LaYCu2O4 (P-3m1) by WC => electron band mass 0.85 m_0
Al2SiO5 (Pnnm), at 8 GPa by r2SCAN meta-GGA => electron band mass 0.48 m_0
Sr₂BiSbO₂Te₃ (Cm, #8) by r2SCAN meta-GGA (remark: doubtful) => electron band mass 0.32 m_0
PbZn₃S₂Se₂ (Cmm2, #35) by PBEsol+D3 => electron band mass 0.27 m_0
BaGa₂PbO₆ (R3̄, #148) by vdW-DF2 => electron band mass 0.33 m_0
CdHgS2 (Pna21), +1.5% biaxial strain in the (001) plane by DFT (PBEsol) (remark: doubtful: the gap is so narrow that the bands may be inverted) => electron band mass 0.04 m_0
zinc sulfide (P3m1, #156), (101̄0) in-plane biaxial strain of +2% by DFT-LDA => electron band mass 0.15 m_0; vs observed: unstrained ZnS (phase not stated): electron mass = 0.28 m_e (300 K)
Ba₂Sr₄N₃H₃ (C2/m, #12), (010) in-plane biaxial strain of +1% by vdW-DF2 => electron band mass 0.58 m_0